First-principles data

Formula & Case & Functional & Remark & Defect segregation energy with respect to bulk NiSi$_2$ (negative = bound) [eV] \\
\hline
diffusion of the interstitial O along the coincidence interface of Si-terminated NiSi2(111) with N-terminated TiN(111) & 7:12 heterointerface supercell, azimuthal angle 10.9°, misfit strain of -2.8% and -2.8% accommodated in TiN & r2SCAN meta-GGA & this method missed its lab check; an idealized interface; some host atoms leave their sites in the lowest form & -1.76 \\